First-principles data

| formula | system | theory | remark | log10 of the net rate per site in s⁻¹ at 150 °C, ignoring competing reactions | log10 of the net rate per site in s⁻¹ at 250 °C, ignoring competing reactions | log10 of the net rate per site in s⁻¹ at 350 °C, ignoring competing reactions |
|---|---|---|---|---|---|---|
| a-SiO$_2$ with a surface OH coverage of 4.1 per nm² | reaction O-[C5H15N2Si]* + Ru(EtCp)2 → O-Ru(EtCp)* + [C5H15N2Si]EtCp (Ru(EtCp)2 = bis(ethylcyclopentadienyl)ruthenium) at a full inhibitor layer of tris(dimethylamino)(methyl)silane (bound by SiMe(NMe2)3 + H* → SiC5H15N2* + C2H7N; 1.4 per nm²), 1.45 nm² slab cell, gas phase at 10 Pa | transition-state theory on r2SCAN+rVV10 | not checked against measurements; from a constrained structure, not a true saddle; one patch of a glass that a learned potential made; the final products' energy is unknown; the slab has a lower form; with estimated vibrations | -51.9 | -42.7 | -36.3 |